[HSE06] Li2YSbTe3Se (Pm) (remark: doubtful: it includes the strain energy of another functional's geometry): energy relative to the composition-weighted average of Li2YSbTe4 and Li2YSbSe4 in their P2/m forms = -9.219 meV atom⁻¹